First-principles data

DFT-PBEsol predicts that PtNi$_{3}$Si$_{4}$ (Amm2) has a V/N of 12 Å3/atom.

DFT-PBE predicts that Cu5In3 (P-6m2) has a V/N of 17 Å3/atom.